Calculated properties

formula  theory  remark  thermochemical threshold energy at 0 K [eV]
gas-phase dissociative ionization e⁻ + HfCl4(NMe3) → HfCl3(NMe3)⁺ + Cl + 2 e⁻  r2SCAN-D4//ωB97X-D3(BJ)  not checked against measurements  10.43
dissociative electron capture by gaseous MnF₂ to give MnF⁻ and atomic fluorine  r2SCAN-D4//ωB97X-D3(BJ)  not checked against measurements  4.60
the gas-phase dissociative electron attachment e⁻ + SnF(OH)3 → SnF(OH)2⁻ + OH  B2GP-PLYP-D3(BJ)//ωB97X-D3(BJ)  not checked against measurements  0.32
gas-phase EI fragmentation pathway SiH₃(NiPr₂) + e⁻ → [SiH₃]⁺ + NiPr₂ + 2e⁻  r2SCAN-D4//ωB97X-D3(BJ)  not checked against measurements  11.70